Computed values

With r²SCAN, we obtain for K2LiVO4 (potassium lithium vanadium oxide) (Pbca) a crystal density of 2.33 g/cc and a cohesive energy per atom of 4.81 eV atom⁻¹. With r²SCAN+U, we obtain for SrCeV2O8 (strontium cerium vanadium oxide) (P21/c) a crystal density of 4.72 g/cc and an energy relative to the most stable decomposition products of 22 meV/atom. With r²SCAN, we obtain for Cu3GaS4 (copper gallium sulfide) (P3m1) a crystal density of 4.52 g/cc, a cohesive energy per atom of 3.65 eV atom⁻¹ and a density of states at the Fermi energy of 0.226 per eV per atom. Calculations on TiTaRe2 (Fm-3m) with GGA-PBEsol yield a crystal density of 16.27 g/cc, an energy relative to the most stable decomposition products of -11 meV/atom and a density of states at the Fermi energy of 0.50 per eV per atom. With r²SCAN, we obtain for Ca2YP2 (calcium yttrium phosphide) (P-3m1) a crystal density of 2.57 g/cc, an energy relative to the most stable decomposition products of 78 meV/atom, a cohesive energy per atom of 4.37 eV atom⁻¹ and a density of states at the Fermi energy of 0.23 per eV per atom. With r²SCAN, we obtain for Sn2GeRuS4 (Cc) a crystal density of 5.10 g/cc, an energy relative to the most stable decomposition products of 145 meV/atom and a cohesive energy per atom of 3.93 eV atom⁻¹. With r²SCAN+rVV10, we obtain for Ga2Te5 (gallium telluride) (P4/mcc) a crystal density of 5.70 g/cc, an energy relative to the most stable decomposition products of 78 meV/atom, a cohesive energy per atom of 2.86 eV atom⁻¹ and a density of states at the Fermi energy of 0.34 per eV per atom. When Ga2Te5 (tetragonal, I4/m) is measured, the density is 5.85 g/cm³. With rev-vdW-DF2, we obtain for AlSiTe3 (R-3) a crystal density of 5.03 g/cc and an energy relative to the most stable decomposition products of -35 meV/atom. With r²SCAN+rVV10, we obtain for Zn2Ga2Te3 (zinc gallium telluride) (I41/amd) a crystal density of 5.52 g/cc, an energy relative to the most stable decomposition products of 25 meV/atom and a cohesive energy per atom of 2.82 eV atom⁻¹. Calculations on TlNbSe3 (thallium niobium selenide) (Cmc21) with r²SCAN+rVV10 yield a crystal density of 6.67 g/cc, an energy relative to the most stable decomposition products of 57 meV/atom, a cohesive energy per atom of 4.17 eV atom⁻¹ and a density of states at the Fermi energy of 0.12 per eV per atom. Calculations on BaPbF6 (barium lead fluoride) (R-3) with r²SCAN yield a crystal density of 6.32 g/cc, an energy relative to the most stable decomposition products of -29 meV/atom and a cohesive energy per atom of 4.23 eV atom⁻¹. Calculations on the K-Ba-Au compound KBaAu4 (P6/mmm) with r²SCAN yield a crystal density of 9.51 g/cc, a cohesive energy per atom of 3.31 eV atom⁻¹ and a density of states at the Fermi energy of 0.239 per eV per atom.